First-principles data

We ran GGA-PBEsol on a neutral S vacancy (site 6 of 6) in Zn7S6Te in R3m (42-atom cell, from the pure elements) and found that its ΔE_f is 3.50 eV.
We ran GGA-PBEsol on TaNbWMo in P4mm and found that its ΔE_f is -0.12 eV/atom.
We ran r²SCAN on MgTl2SiTe3Se in No. 8 and found that its density ρ is 6.100 g/cm³, its average nearest-neighbour interatomic distance is 2.679 Å, its a-axis lattice constant is 6.878 Å, its length of lattice vector b is 12.13 Å, its lattice parameter c is 6.928 Å and its interaxial angle β in the conventional cell is 119.6 °.
We ran r²SCAN on WCr2PtN in No. 123 and found that its N(E) within ~0.4 eV of E_F is 0.728 states/eV per atom and its maximum site-projected spin moment is 2.137 Bohr magnetons.
We ran HSE06 on a (11-20) slab of MgCuAs in No. 156 (6.2 Å thick film) and found that its ionization energy is 4.75 eV.
When a (001) slab of Ca3RhCu in No. 59 (6.5 Å thick film) is calculated with r²SCAN, the computed E_g is 0.00 eV.
We ran SevenNet-l3i5 (machine-learned potential) on ordered Hf0.25Ti0.75O2 in No. 71 and found that its TiO2–HfO2 mixing energy (P42/mnm endmembers as reference) is 15.58 meV atom⁻¹.
When the Sn(Cr) defect in Tl2Cr2PbO8 in No. 166 (1/4 substitution) is calculated with r²SCAN (remark: doubtful), the ΔE_sub is 5.40 eV.
When Lu4Te3O4 in No. 12 is calculated with r²SCAN, the ΔE_f is -2.79 eV/atom.
When the neutral Vac(Zr) defect (site 1 of 3) in Zr6TiC7 in No. 166 (42-site supercell, all Δμ = 0 relative to the elemental phases) is calculated with HSE06 (remark: doubtful: it includes the strain energy of another functional's geometry), the ΔE_f is 10.56 eV.
When RbLiSnBr3Cl3 in No. 1 is calculated with AM05, the mean atomic volume is 33.8 Å³/atom.
We ran r²SCAN on a (11-20) slab of La2Pt2SbP in No. 156 (4.4 Å thick film) and found that its average nearest-neighbour interatomic distance is 2.634 Å, its slab thickness between the outermost nuclei is 3.686 Å and its shortest interatomic distance is 2.439 Å.
We ran PET-OMat-S (machine-learned potential) on a (100) slab of La2Ni2Ga in No. 65 (5.9 Å thick film) and found that its surface energy σ is 1.01 J/m2.
When the Fe(In) defect (site 1 of 2) in InBP2 in No. 156 (1/8 substitution) is calculated with HSE06, the ΔE_sub is -0.48 eV.
When an isolated sheet of SrPbZn2O2S2 in No. 156 (1-layer-thick film) is calculated with TASK, the m_h* (harmonic average over directions) is 0.434 m_0.
We ran GGA-PBEsol on the Al(Ge) defect in Ti4Co7Ge6 in No. 229 (1/12 substitution) and found that its ΔE_sub is 0.18 eV.
We ran rVV10 on a substitutional zinc impurity at the boron site in hexagonal BN (substituted fraction x = 1/24) and found that its total spin magnetic moment of the cell is 1 Bohr magnetons and its maximum site-projected spin moment is 0.142 Bohr magnetons.
When a (001) slab of Ga2GeO5 in No. 63 (14.4 Å thick film) is calculated with r²SCAN, the ionization energy is 7.20 eV.
When a (110) film of MoNi2Zn (about 7 Å thick) is calculated with BEEF-vdW, the vacuum work function is 4.63 eV.
When the (100) surface of SrAu4ZnIn in I-4m2 (3.5 Å film) is calculated with GGA-PBEsol (remark: doubtful), the N(E) within ~0.2 eV of E_F is 0.349 states/eV per atom.
We ran optB88-vdW on Mo2Si3C5 in No. 8 and found that its N(E) within ~0.4 eV of E_F is 0.340 states/eV per atom.
When the Cl(Se) defect (site 4 of 6) in a sheet of PdZrWSe6 (1/18 substitution) is calculated with HSE06, the ΔE_sub is 0.19 eV.
We ran HSE06 on the neutral Vac(Zn) defect in CaCu2Zn2 in No. 139 (25-atom supercell) and found that its N(E) within ~0.4 eV of E_F is 0.367 states/eV per atom.
When a (100) slab of LaScP in No. 139 (8.3 Å thick film) is calculated with rev-vdW-DF2 (remark: doubtful: it includes the strain energy of another functional's geometry), the surface energy σ is 1.19 J/m2.
When a (10-10) slab of C14 Mg2Lu (15.4 Å thick film) is calculated with r²SCAN, the average nearest-neighbour interatomic distance is 3.076 Å, the slab thickness between the outermost nuclei is 14.15 Å and the shortest interatomic distance is 2.848 Å.
When Hf4C2SbAs in No. 187 is calculated with WC, the N(E) within ~0.4 eV of E_F is 0.429 states/eV per atom.
We ran r²SCAN on B2CSe in No. 122 and found that its computed E_g is 1.06 eV.
We ran GGA-PBEsol on the neutral Vac(Cr) defect in MgCrGaS4 in No. 74 (28-site supercell, all Δμ = 0 relative to the elemental phases) and found that its ΔE_f is 4.86 eV.
When Mn3GeC in No. 166 is calculated with r²SCAN, the N(E) within ~0.4 eV of E_F is 0.503 states/eV per atom, the spin polarization around the Fermi energy is -46.89 % and the maximum site-projected spin moment is 3.344 Bohr magnetons.
When the O(C) defect in Zr3CN2 in No. 187 (1/6 substitution) is calculated with r²SCAN, the ΔE_sub is -4.50 eV.
We ran GGA-PBEsol on the neutral Vac(Sn) defect (site 1 of 2) in ordered Sn0.75Ge0.25O2 in No. 21 (36-atom supercell) and found that its total spin magnetic moment of the cell is 4 Bohr magnetons and its maximum site-projected spin moment is 0.572 Bohr magnetons.
We ran GGA-PBEsol on the neutral Vac(Si) defect (site 1 of 3) in Ca2TiPt3Si4 in No. 115 (40-atom supercell) and found that its N(E) within ~0.4 eV of E_F is 0.496 states/eV per atom.